CuIrLa [No. 74] by MS-PBEl (remark: doubtful: it includes the strain energy of another functional's geometry) => formation enthalpy -0.4 eV atom⁻¹